β-Ga2O3 (C2/m) with Sc on 4.17% of the Ga sites (1.6×10²¹ cm⁻³) (periodic array of neutral dopants, site beside 6 O, at the undoped r2SCAN lattice, site symmetry m, no spin-orbit coupling) was studied in HSE06 on r2SCAN geometries (remark: not checked against measurements), where its center of the conduction-band Sc d level relative to the valence band edge equals 7.39 eV, its minimum energy E_min of the Sc d-derived band in the CB (vs. VBM) equals 7.07 eV, its E_max(Sc d level in CB) − Ev equals 7.64 eV, its occupancy of the Sc d level in the conduction band equals 0.0 % and its weight on the Sc site of the Sc d level in the CB equals 65 %.